DFT results

Task: estimate the r2SCAN ΔSCF on r2SCAN+rVV10 geometries result for a C atom (bonded to 3 H and Si; C-Si 1.85 Å) of intact adsorbed SiMe2(NMe2)2 on In₂O₃(111) (bixbyite, clean surface) (surface concentration Γ = 0.56 nm⁻²) (remark: its lab check passed, but had no case like this).
Answer: C 1s core-level binding energy (CLBE, from the surface's pre-adsorption vacuum level, aligned to one measured peak) 289.63 eV

Task: estimate the HSE06 ΔSCF on r2SCAN+rVV10 geometries result for a C atom (in C10H10Ni; bonded to H, 2 C and Ni; one of 8 alike) of reacted NiCp2 (inserted into a surface Si-Si bond) on Si(100)-(2×1) slab with one OH at the same end of every dimer in a row and one H at the opposite end (surface concentration Γ = 0.85 nm⁻²) (remark: its lab check passed, but had no case like this; the surface is metastable, as it has a lower form; other products may be lower).
Answer: C 1s core-level binding energy (CLBE, from the surface's pre-adsorption vacuum level, aligned to one measured peak) 289.20 eV

Q: What does HSE06 ΔSCF on r2SCAN+rVV10 geometries give for a C atom (in C2H6In; bonded to 3 H and In; one of 2 alike) of the adsorbed product of the step O-H* + InMe3 → O-InMe2* + CH4 on GaN(0001) with H₂O adsorbed on a quarter of the first-layer Ga atoms and OH on all the others (surface concentration Γ = 0.95 nm⁻²) (remark: its lab check passed, but had no case like this; the slab has an unscreened polarization field; the surface is metastable, as it has a lower form; the slab's own field lowers the top's lines by roughly 0.2 eV against the substrate's; the product may have lower forms)?
A: The C 1s core-level binding energy (CLBE, from the surface's pre-adsorption vacuum level, aligned to one measured peak) is 288.64 eV.

Q: What does RPBE ΔSCF on r2SCAN+rVV10 geometries give for a C atom (in CH3; bonded to 3 H, and to 3 Ru of the surface; one of 3 alike) of the adsorbed product of the step AlMe2* → AlMe* + Me* (earlier: AlMe3 monomer dissociates at its bond to Me) on uncovered (0001) face of ruthenium (surface concentration Γ = 0.99 nm⁻²) (remark: its lab check passed, but had no case like this; one Me had left the Al atom beforehand, which the equation doesn't show; the product may have lower forms)?
A: The C 1s core-level binding energy relative to EF (calibrated against one experimental peak) is 284.29 eV.

Task: estimate the r2SCAN ΔSCF on r2SCAN+rVV10 geometries result for a C atom (in C2H6N; bonded to 3 H and N; one of 2 alike) of the adsorbed product of the step Hf(NMe2)4 → Hf(NMe2)3* + NMe2* on pristine β-Ga₂O₃(010) (surface concentration Γ = 0.73 nm⁻²) (remark: its lab check passed, but had no case like this; the surface is metastable, as it has a lower form; the product may have lower forms).
Answer: C 1s core-level binding energy (CLBE, from the surface's pre-adsorption vacuum level, aligned to one measured peak) 291.21 eV

Q: What does PBEsol ΔSCF on r2SCAN+rVV10 geometries give for a C atom (in C12H27HfO3; bonded to O and 3 C; one of 3 alike) of reacted Hf(OtBu)4 (split into C12H27HfO3 (on O) and C4H9O (on Mo)) on Mo(110)-(2×1) with 0.5 ML of O in threefold hollow sites (surface concentration Γ = 0.55 nm⁻²) (remark: its lab check passed, but had no case like this; other products may be lower)?
A: The C 1s core-level binding energy relative to EF (calibrated against one experimental peak) is 286.36 eV.

Q: What does PBEsol ΔSCF on r2SCAN+rVV10 geometries give for a C atom (in C3H9Pt; bonded to 3 H and Pt; C-Pt 2.13 Å; one of 2 alike) of reacted Pt(MeCp)Me3 (split into C3H9Pt (on Al) and C6H7 (on Al)) on uncovered (111) face of aluminum (surface concentration Γ = 0.91 nm⁻²) (remark: its lab check passed, but had no case like this; other products may be lower)?
A: The C 1s core-level binding energy relative to EF (calibrated against one experimental peak) is 283.56 eV.

Task: estimate the PBEsol ΔSCF on r2SCAN+rVV10 geometries result for a C atom (in C7H17HfN2O2; bonded to H and 2 O) of the adsorbed product of the step O-Hf(NEtMe)3* + HCOOH → O-Hf(NEtMe)2(O2CH)* + HNEtMe (earlier: Hf(NEtMe)4 binds at O-H and loses NEtMe as HNEtMe) on α-cristobalite SiO₂(101) slab with single (Q3) silanols at a coverage of 4.9 nm⁻² (surface concentration Γ = 0.61 nm⁻²) (remark: its lab check passed, but had no case like this; the product may have lower forms; less sure, as electrons probably drifted into a level that the hole pulls down).
Answer: C 1s core-level binding energy (CLBE, from the surface's pre-adsorption vacuum level, aligned to one measured peak) 294.11 eV